Computed values

With GGA-PBEsol, we obtain for Fe2CoPd (space group P4/mmm) (remark: without LO-TO splitting) an ω_max(Γ) of 284 cm^-1.